Mg2Cd2S3Se in P3m1, Cl replacing S (site 2 of 3), 1 in 12 | LAK | theoretical widest DOS gap near the Fermi level E_F 2.057 eV | theoretical HOMO-LUMO energy gap ΔE_HL 0.000 eV
BaSn2O3 in Pnna, neutral Sn vacancy defect, 24-atom cell | TM (remark: doubtful) | theoretical widest DOS gap near the Fermi level E_F 0.673 eV
Cd3HgSe4 in Pmc21, neutral Hg-on-Cd antisite (site 1 of 2), 32-atom cell | DD-r2SCANH | theoretical widest DOS gap near the Fermi level E_F 1.202 eV | theoretical HOMO-LUMO energy gap ΔE_HL 1.202 eV
SnSb4Se7 in P21/m, neutral interstitial He atom, 48-atom cell | HSE12 | theoretical widest DOS gap near the Fermi level E_F 0.852 eV | theoretical HOMO-LUMO energy gap ΔE_HL 0.852 eV
ordered Sn0.2Si0.8 in I-4m2, Ga replacing Si (site 5 of 5), 1 in 40 | HSE06 hybrid DFT | theoretical widest DOS gap near the Fermi level E_F 0.668 eV | theoretical HOMO-LUMO energy gap ΔE_HL 0.000 eV
Cd2HgZnTe4 in Pmm2 | HSE06 hybrid DFT | theoretical widest DOS gap near the Fermi level E_F 1.206 eV | theoretical HOMO-LUMO energy gap ΔE_HL 1.206 eV
ScSbSe2Te in P1 | r2SCAN+D3(BJ) | theoretical widest DOS gap near the Fermi level E_F 0.450 eV | theoretical HOMO-LUMO energy gap ΔE_HL 0.450 eV
GaAl7N8 in Amm2, neutral Al vacancy (site 3 of 5), 48-atom cell | DD-r2SCANH (remark: doubtful: a hybrid seldom loses a moment, so this one has probably kept a false state from its start) | theoretical widest DOS gap near the Fermi level E_F 3.189 eV | theoretical HOMO-LUMO energy gap ΔE_HL 0.000 eV | total spin magnetic moment of the cell 0.000 Bohr magnetons | maximum spin magnetic moment on a single atom 0.511 Bohr magnetons
BaPdAsO5 in C2/c, Te replacing As, 1 in 4 | rev-vdW-DF2 | theoretical widest DOS gap near the Fermi level E_F 0.496 eV | theoretical HOMO-LUMO energy gap ΔE_HL 0.000 eV
CrN2 in P-6m2 | RS-DDH | theoretical widest DOS gap near the Fermi level E_F 0.605 eV | theoretical HOMO-LUMO energy gap ΔE_HL 0.605 eV
wurtzstannite Cu2ZnGeS4, Bi replacing S (site 1 of 3), 1 in 16 | HSE06 hybrid DFT | theoretical widest DOS gap near the Fermi level E_F 0.716 eV | theoretical HOMO-LUMO energy gap ΔE_HL 0.716 eV | total spin magnetic moment of the cell 1 Bohr magnetons | maximum spin magnetic moment on a single atom 0.234 Bohr magnetons [observed: undoped Cu2ZnGeS4 (orthorhombic, Pmn21): band gap = 2.04 eV]
InGa6As7 in I-4m2, neutral In-on-Ga antisite (site 3 of 3), 28-atom cell | r2SCAN meta-GGA | theoretical widest DOS gap near the Fermi level E_F 0.753 eV | theoretical HOMO-LUMO energy gap ΔE_HL 0.753 eV
Ga2Al5As7 in Imm2, neutral O interstitial, 28-atom cell | HSE06 hybrid DFT | theoretical widest DOS gap near the Fermi level E_F 2.040 eV | theoretical HOMO-LUMO energy gap ΔE_HL 2.040 eV
Cs2SrMgBi2 in P-4m2, neutral interstitial Cu atom, 24-atom cell | HSE06 hybrid DFT | theoretical widest DOS gap near the Fermi level E_F 0.943 eV | theoretical HOMO-LUMO energy gap ΔE_HL 0.000 eV
ZrBrCl, neutral Br-on-Cl antisite in a sheet, 36-atom cell | HISS | theoretical widest DOS gap near the Fermi level E_F 1.624 eV | theoretical HOMO-LUMO energy gap ΔE_HL 1.624 eV
SrGa2B2O7 in R32, Ge replacing Ga, 12.5% Ge | DFT-LDA | theoretical widest DOS gap near the Fermi level E_F 2.867 eV | theoretical HOMO-LUMO energy gap ΔE_HL 0.047 eV
AlNbO4 in P2, P substituting for O (site 4 of 6), 1 in 24 | DSH | theoretical widest DOS gap near the Fermi level E_F 3.745 eV | theoretical HOMO-LUMO energy gap ΔE_HL 3.745 eV | total spin magnetic moment of the cell 1 Bohr magnetons
huntite-type LaFe3B4O12 | DD-RSH-CAM (remark: not the ground state) | theoretical widest DOS gap near the Fermi level E_F 5.616 eV | theoretical HOMO-LUMO energy gap ΔE_HL 5.616 eV | maximum spin magnetic moment on a single atom 4.474 Bohr magnetons
SrSc2O4 in Fd-3m, neutral O vacancy defect, 56-atom cell | HSE06 hybrid DFT | theoretical widest DOS gap near the Fermi level E_F 3.627 eV | theoretical HOMO-LUMO energy gap ΔE_HL 1.563 eV
In2GaN3 in P31m, neutral Ga vacancy defect, 36-atom cell | SCAN0 | theoretical widest DOS gap near the Fermi level E_F 1.632 eV | theoretical HOMO-LUMO energy gap ΔE_HL 1.632 eV | total spin magnetic moment of the cell 3 Bohr magnetons | maximum spin magnetic moment on a single atom 0.627 Bohr magnetons
Na2MnTeO6 in R3 | HSE12s | theoretical widest DOS gap near the Fermi level E_F 4.273 eV | theoretical HOMO-LUMO energy gap ΔE_HL 4.273 eV | maximum spin magnetic moment on a single atom 2.898 Bohr magnetons
RbBC4N4 in I41/a, Ge substituting for B, 1 in 4 | DD-r2SCANH (remark: doubtful: the cell's symmetry or starting geometry may have kept it from a lower structure) | theoretical widest DOS gap near the Fermi level E_F 5.856 eV | theoretical HOMO-LUMO energy gap ΔE_HL 3.403 eV | maximum spin magnetic moment on a single atom 0.089 Bohr magnetons
MgHN in Ama2 | HSE06 hybrid DFT | theoretical widest DOS gap near the Fermi level E_F 3.965 eV | theoretical HOMO-LUMO energy gap ΔE_HL 3.965 eV
OsCd2C6N6 in P-31m | r2SCAN meta-GGA | theoretical widest DOS gap near the Fermi level E_F 2.963 eV | theoretical HOMO-LUMO energy gap ΔE_HL 2.963 eV